DFT results

Crystal	Symmetry	System	Theory	Remark	Result
Ti3Cu	Pm-3n	-	DFT (PBEsol)	-	density of states within about 0.2 eV of the Fermi level 1.260 states/eV per atom; shear modulus (Hill average) 59.63 GPa; Young's modulus (Hill average) 155.6 GPa; elastic constant C11 236.9 GPa; elastic constant C12 80.53 GPa; elastic constant C44 49.68 GPa
orthorhombic ZnCu2Au	Pmmm	-	r2SCAN+rVV10	doubtful: the average over energy may be far from the value at the Fermi level itself, and can even change the other way	density of states within about 0.2 eV of the Fermi level 0.279 states/eV per atom
tetragonal Cu4Pd3Ir	P4/mmm	-	DFT (r2SCAN)	-	density of states within about 0.2 eV of the Fermi level 0.889 states/eV per atom
hexagonal AuCaGe	P6_3/mmc	-	DFT (PBEsol)	-	density of states within about 0.2 eV of the Fermi level 0.516 states/eV per atom; Drude plasma energy (mean over directions) 5.237 eV; Drude plasma energy (in the basal plane) 4.472 eV; Drude plasma energy (along c) 6.503 eV; resistivity times mean free path, ρλ (mean over directions) 12.42 10⁻¹⁶ Ω m²; resistivity times mean free path, ρλ (in the basal plane) 16.64 10⁻¹⁶ Ω m²
CdCo2O3	P3m1	-	r2SCAN+rVV10	not the ground state	density of states within about 0.2 eV of the Fermi level 0.493 states/eV per atom; spin polarisation near the Fermi level -93.30 %; largest spin moment on one atom 2.520 μB
BaAuGa2Al	I-4m2	-	MS2	-	density of states within about 0.2 eV of the Fermi level 0.430 states/eV per atom
TaGe2	I4/mmm	-	DFT (r2SCAN)	-	density of states within about 0.2 eV of the Fermi level 0.258 states/eV per atom; mean Fermi velocity 8.467 10⁵ m/s
monoclinic KCsO2Cl	Cm	-	HSEsol+SOC	-	density of states within about 0.2 eV of the Fermi level 0.801 states/eV per atom
orthorhombic Ti3RuCN	Amm2	-	DFT (PBEsol)	-	density of states within about 0.2 eV of the Fermi level 0.746 states/eV per atom
tetragonal PdRh2Zr	P4/mmm	with the lattice vectors of TiRh2Pd	WC	-	density of states within about 0.2 eV of the Fermi level 0.804 states/eV per atom; mean Fermi velocity 4.236 10⁵ m/s
VS2	R-3m	-	TM	-	density of states within about 0.2 eV of the Fermi level 0.417 states/eV per atom; mean Fermi velocity 3.154 10⁵ m/s; spin polarisation near the Fermi level 2.38 %; largest spin moment on one atom 0.763 μB
monoclinic MoAsP	C2/m	-	DFT (PBEsol)	-	density of states within about 0.2 eV of the Fermi level 0.354 states/eV per atom; shear modulus (Hill average) 100.5 GPa; Young's modulus (Hill average) 251.6 GPa; Poisson's ratio (Hill average) 0.251; longitudinal speed of sound in a polycrystal 6.495 km/s; transverse speed of sound in a polycrystal 3.744 km/s